DFT results

We ran r²SCAN on CaIrSi$_{3}$ (space group I4mm) and found that its Si p partial density of states at the Fermi level is 0.186 per eV per atom of any kind.